Calculated properties

H2CuSeO5 (space group P-1), phosphorus dopant on an oxygen site (site 5 of 5), substituted fraction x = 1/20 by PBEsol => length of lattice vector a 5.334 Å, lattice constant b 5.493 Å, unit-cell parameter c 7.807 Å, mean dopant–nearest-neighbour distance 2.217 Å, ΔV/V (per-atom volumes) 3.522 %
IrLa6O12 (space group R-3) by r2SCAN+D3(BJ)-ATM => calculated max. energy gap near EF 2.514 eV, calculated occupied-unoccupied gap 1.118 eV
V3Te2 (space group I4/mmm) by vdW-DF-cx => near-Fermi-level density of states (DOS, window half-width ≈ 0.4 eV) 0.722 states/eV per atom
platinum monoboride (PtB) (space group P-3m1), (11-20) facet, 6.1 Å thick layer by HSE06 => near-Fermi-level density of states (DOS, window half-width ≈ 0.2 eV) 0.182 states/eV per atom
Pd8NbTi2 (001) (space group C2/m), 12.0 Å thick layer by r²SCAN => work function φ 4.02 eV
ScNi4Zn (space group F-43m), neutral Ni vacancy, 24-atom cell by AM05 => near-Fermi-level density of states (DOS, window half-width ≈ 0.4 eV) 0.853 states/eV per atom
D03 GaFe3, palladium dopant on an iron site (next to 8 Fe), substituted fraction x = 1/24 by r²SCAN => substitution energy E_sub 0.41 eV
W4C3 (space group R-3m) by TM (remark: doubtful: it includes the strain energy of another functional's geometry) => ΔHf 0.13 eV/atom
AuYMg2 (space group F-43m) by PBEsol => near-Fermi-level density of states (DOS, window half-width ≈ 0.4 eV) 0.521 states/eV per atom
Nb4Hf2CN5 (space group P3m1), neutral vacancy on the niobium sublattice (site 4 of 4), 48 atoms per supercell by HSEsol => near-Fermi-level density of states (DOS, window half-width ≈ 0.4 eV) 0.217 states/eV per atom
Cu2CaO3 (space group Pmmn) by PBEsol+DMFT => maximum long-time d-shell magnetic moment in the paramagnetic phase 0.819 Bohr magnetons, largest instantaneous d-electron local moment 0.929 Bohr magnetons
Al4Ga3N7 (space group C2/m), mercury dopant on an aluminum site (site 2 of 2), substituted fraction x = 1/16 by mBEEF (remark: doubtful: it includes the strain energy of another functional's geometry) => substitution energy E_sub 9.00 eV
RhCu8 (space group I4/mmm) by r²SCAN => length of lattice vector a 7.624 Å, unit-cell parameter c 3.637 Å, D_calc 9.601 g/cm^3, mean distance to the closest neighbouring atom 2.514 Å, mean bond length at the Cu site for 12-fold coordination 2.549 Å
Cu13Pd3 (space group Amm2), neutral palladium-on-copper antisite (site 6 of 7), supercell of 32 atoms, under palladium-rich conditions by HSE06 (remark: doubtful: it includes the strain energy of another functional's geometry) => E_f -0.22 eV
In5P3Sb2 (100) (space group C2), 9.7 Å thick layer by r2SCAN+D3(BJ) => electron affinity 3.33 eV
BaPtAl2 (space group Cmcm), (001) surface, 14.6 Å film by PBEsol => calculated energy band gap 0.00 eV